Computed values

Within MS2, Sn substituting for In in Au3In (Pmmn) (12.5% Sn) is found to have a density of electronic states g(E) within roughly 0.4 eV on either side of the Fermi level of 0.293 states/eV per atom. AgCuAl6 (Pmmm) was studied in GGA-PBE (remark: doubtful), where its density of electronic states g(E) within roughly 0.4 eV on either side of the Fermi level equals 0.304 states/eV per atom. Within GGA-PBEsol, O3RuSr (Cmcm) is found to have a density of electronic states g(E) within roughly 0.4 eV on either side of the Fermi level of 0.646 states/eV per atom. Within DFT-LDA, neutral V_Ti (next to 6 S) in ordered TiS1.5Se0.5 (P3m1) (24-atom cell) (remark: doubtful: the average over energy may be far from the value at the Fermi level itself, and can even change the other way) is found to have a density of electronic states g(E) within roughly 0.4 eV on either side of the Fermi level of 0.430 states/eV per atom. Ta_V in a sheet of SeTeV (8.33% Ta) was studied in DFT-LDA, where its density of electronic states g(E) within roughly 0.4 eV on either side of the Fermi level equals 0.736 states/eV per atom, its spin polarization near the Fermi level equals -8.05 %, its net spin magnetisation per cell equals 8.311 μ_B and its maximum site-projected spin moment equals 0.639 μ_B. O_N (site 4 of 4) in Hf2N3Ti (P2/m) (1 in 12) was studied in GGA-PBE, where its density of electronic states g(E) within roughly 0.4 eV on either side of the Fermi level equals 0.377 states/eV per atom. Within GGA-PBEsol, B_C (site 1 of 3) in C3Ge2Si3Sn2 (P3m1) (1 in 9) is found to have a density of electronic states g(E) within roughly 0.4 eV on either side of the Fermi level of 0.072 states/eV per atom. Within r²SCAN+SOC, neutral Hf_Ta (site 3 of 3) in ordered HfTa1.5Nb0.5C3 (Pm) (24-atom cell) is found to have a density of electronic states g(E) within roughly 0.4 eV on either side of the Fermi level of 0.254 states/eV per atom. Within vdW-DF-cx, Bi substituting for Se (site 4 of 4) in Zr2SSe2Te (P3m1) (1 in 12) (remark: doubtful) is found to have a density of electronic states g(E) within roughly 0.4 eV on either side of the Fermi level of 0.468 states/eV per atom. C_N (next to 3 V) in Al3N8V3 (P-6) (6.25% C) was studied in r²SCAN (remark: doubtful: the average over energy may be far from the value at the Fermi level itself, and can even change the other way), where its density of electronic states g(E) within roughly 0.4 eV on either side of the Fermi level equals 0.123 states/eV per atom. Hg substituting for Ga in Pt6GaBi (P4/mmm) (1 in 4) was studied in GGA-PBE, where its density of electronic states g(E) within roughly 0.4 eV on either side of the Fermi level equals 0.518 states/eV per atom. LaSe2Y (P4/mmm) was studied in r²SCAN, where its density of electronic states g(E) within roughly 0.4 eV on either side of the Fermi level equals 0.521 states/eV per atom and its maximum zone-centre vibrational frequency of the computational cell equals 204.5 cm-1.